DFT results

mBEEF gives orthorhombic ZrNbFe2Co2 [Imm2] (remark: doubtful: it includes the strain energy of another functional's geometry) a formation energy referenced to the F-43m phases of ZrNbCo4 and ZrNbFe4 of -16.99 meV/atom.